| crystal | space group | theory | remark | result |
|---|---|---|---|---|
| RhMnNi2O6 | R3 | r²SCAN+U | - | mean Bader charge (Ni) 1.37 e; mean Bader charge (Mn) 1.96 e; mean Bader charge (Rh) 1.59 e; mean Bader charge (O) -1.05 e |
| HfFe6Ge4Si2 | P6/mmm | r2SCAN meta-GGA | metallic, and in good metals electrons carry most of the heat | bulk over shear modulus 1.58; longitudinal sound speed 5.86 km/s; transverse sound speed 3.43 km/s; mean sound speed 3.81 km/s; Debye temperature 478 K; minimum lattice thermal conductivity 1.3 W/(m K) |
| Zn2RbF6 | P-31m | r2SCAN meta-GGA | - | nearest neighbours (Zn–F) 1.98 Å; nearest neighbours (Rb–F) 2.82 Å |
| Ru2Cr2N | R-3m | r2SCAN meta-GGA | - | net magnetic moment 0.00 μB/atom |
| Sn4Pd3RhLa2 | P-4m2 | r2SCAN meta-GGA | - | resistivity times mean free path along worst axis 34.1 ×10⁻¹⁶ Ω m² |
| PtBaGe | P213 | r2SCAN meta-GGA | - | nearest neighbours (Pt–Ge) 2.44 Å; nearest neighbours (Ba–Pt) 3.19 Å |
| VK2S2F | P-3m1 | r2SCAN meta-GGA | - | magnetisation 0.19 T |
| InSmBa2Te5 | Cmc21 | r²SCAN+rVV10 | - | mean Bader basin volume (Ba) 28.7 Å³; mean Bader basin volume (Sm) 20.3 Å³; mean Bader basin volume (In) 23.3 Å³; mean Bader basin volume (Te) 45.7 Å³ |